Calculated properties

Within r²SCAN, the (100) surface of ScFeC2 (P4/nmm) (5.0 Å film) is found to have a net magnetic moment of 0.6 μB per atom.

Within WC, a (110) film of Zr2NbAg (about 7 Å thick, with Li for the outermost Ag) is found to have a calculated band gap of 0.0 eV.